| Crystal | Symmetry | Case | Theory | Remark | Result |
|---|---|---|---|---|---|
| tetragonal yttrium gold silicide YAu2Si2 | No. 139 | - | PBEsol | - | formation energy per atom -0.6 eV atom⁻¹ |
| MgZnSeS | P1 | +1.2% biaxial strain in the (001) plane | r2SCAN | - | lattice constant a 3.894 Å; unit-cell edge length b 6.307 Å; c-axis length 7.551 Å; mass density 3.698 g/cc; average distance from each atom to its closest neighbor 2.412 Å; d_min(S–first shell) 2.319 Å |
| monoclinic SrV2O6 (strontium metavanadate) | No. 12 | - | PBEsol+U | doubtful | average electron effective mass 4.65 m_e |
| Sn4GeSi3 | Cm | - | r2SCAN | doubtful | average electron effective mass 0.05 m_e |
| hexagonal nickel gallium antimonide Ni2GaSb | No. 187 | - | r2SCAN | - | mass density 8.271 g/cc; average distance from each atom to its closest neighbor 2.465 Å; lattice constant a 3.805 Å; c-axis length 4.945 Å; ⟨dNN⟩ (Ga site, 6-fold coordination) 2.505 Å |
| CrCu2ScN | P4/mmm | - | HSE06 | doubtful | highest zone-center phonon frequency of the computed cell 607.7 cm^-1 |
| rhombohedral Li2TlAsI6 | No. 148 | under uniaxial strain of +2% in the [0001] direction | DD-r2SCANH | - | calculated min. direct gap 3.131 eV |
| rhombohedral sodium silver chloride NaAgCl6 | No. 148 | - | PBEsol | - | elastic stiffness c11 29.07 GPa; elastic stiffness c12 18.35 GPa; elastic stiffness c13 13.66 GPa; elastic stiffness c33 27.83 GPa; elastic stiffness c44 2.53 GPa |